First-principles data

formula & case & method & remark & zinc-67 quadrupolar coupling C_Q [MHz] \\
\hline
low-density amorphous structure of InGaZnO4 at 4.75 grams per cubic centimetre & Zn atom (bonded to 3 O; 2.56 Å from the defect) at an O vacancy (charge +2; the missing O was bonded to 2 In and 1 Zn; nearest metals In at 2.5 Å, Zn at 2.6 Å, In at 2.7 Å, Ga at 3.3 Å and Ga at 3.6 Å) & LAK on r2SCAN geometries & such values missed their lab check; a learned potential made the glass; the structure isn't a minimum in HSE06; includes a lasting rearrangement of the glass & -51.6 \\